According to PBE+D3(BJ), orthorhombic Mo2Se3Te (Pmn21, No. 31) has a unit-cell parameter a of 3.330 Å, a lattice parameter b of 13.09 Å, a lattice constant c of 5.756 Å, a D_calc of 7.365 g/cc and a mean nearest-neighbour distance of 2.560 Å.

At the DFT (PBE) level, cubic Cr6Ni16Si7 (Fm-3m, No. 225) shows a net magnetic moment μ of 0.0 μ_B/atom.

According to PBE+U, CuGaOSe (P3m1) (remark: doubtful) has a ⟨v_F⟩ of 3.335 10⁵ m/s.

According to DFT (PBEsol), tetragonal KScRu2O6 (I-42m, No. 121) has a volume per atom of 11 A^3/atom.

At the PET-OMat-S (machine-learned potential) level, trigonal Cu2Al3 (P-3m1, No. 164) (+1.6% biaxial (0001) strain at constant perpendicular cell length) shows a strain energy per atom of 5.586 meV per atom and a mean in-plane stress σ_∥ (positive = tensile) of 3.505 GPa.

According to GLLB-SC, Cu2InScO4 (P-31m) has an electron band mass of 0.61 m0.

According to WC, cubic titanium orthosilicate (F-43m, No. 216) has a Hill shear modulus of 25.51 GPa, an isotropic Young's modulus in the Voigt–Reuss–Hill (VRH) scheme of 71.30 GPa, an elastic stiffness constant C11 of 138.6 GPa, an elastic stiffness constant C12 of 104.8 GPa and an elastic stiffness constant C44 of 33.65 GPa.

According to HSE06@PBE, hexagonal Zr3Si3N8 (P-6, No. 174) has a calculated electronic band gap of 3.3 eV.

According to DFT (PBEsol), trigonal ZrSiC2 (P3m1, No. 156) (ordering with P3m1 symmetry, 12% of pairs unlike) has a D_calc of 4.525 g/cc, a mean nearest-neighbour distance of 1.997 Å, a unit-cell parameter a of 3.298 Å and a lattice constant c of 22.34 Å.

According to PET-OMAD-S (machine-learned potential), orthorhombic CSi11 (Pmm2, No. 25) has a volume per atom of 18 A^3/atom.

According to DFT (PBE), trigonal AlSc2N3 (P-3m1, No. 164) (remark: without LO-TO splitting) has a highest-frequency Γ mode without LO–TO splitting of 686 cm^-1.

According to DFT (r2SCAN), hexagonal LaOs3Pb2 (P6/mmm, No. 191) has an electronic DOS in a window of about ±0.2 eV centered on the Fermi energy of 0.891 states/eV per atom, an electron spin polarization in an energy window around E_F of -29.56 % and a largest local spin magnetic moment μ_spin of 0.841 Bohr magnetons.

At the DFT (PBEsol) level, hexagonal Cd2SSe (P63mc, No. 186) shows a lowest ω_opt(Γ) (< 0 if imaginary) of 27.66 cm^-1.

At the PET-OMat-S (machine-learned potential) level, monoclinic LiTl2Bi3Se6 (C2/m, No. 12) (+0.75% isotropic strain within the (010) plane) shows a strain energy per atom of 0.637 meV per atom and a mean in-plane stress σ_∥ (positive = tensile) of 0.460 GPa.

According to DFT-LDA, cubic potassium fluorohafnate (Fm-3m, No. 225) has a volume per atom of 15 A^3/atom.

According to PBE+D3(BJ), tetragonal MgCu2Se2 (P-4m2, No. 115) has a heat of formation of -0.3 eV atom⁻¹.